We ran the study of adsorption in HSE06 (starting from r2SCAN's structures) on the (010) surface of HfGe (space group Cmcm) (slab: large) and found that its adsorption energy of H by HSE06 is 0.33 eV. We ran DFT-r2SCAN on Co2Fe3Th (space group P6/mmm) and found that its spin polarisation of the current, negative for the minority spin is 22 %, its lowest plasma frequency of any direction is 3.33 eV, its highest plasma frequency of any direction is 4.52 eV, its resistivity times mean free path is 14.9 10⁻¹⁶ Ω m², its resistivity times mean free path, along the best axis is 10.1 10⁻¹⁶ Ω m² and its resistivity times mean free path, along the worst axis is 19.6 10⁻¹⁶ Ω m².